* single P-for-Ru substitution in the uppermost atomic plane of Ru(10-11): rev-vdW-DF2 Δz of P from the topmost clean-surface atoms (positive outward) -0.13 angstrom, P offset from the lattice site 0.13 angstrom, distance between P and the closest Ru atom 2.48 angstrom, Bader effective charge of P -0.33 e, largest shift in a host atom's position 0.05 angstrom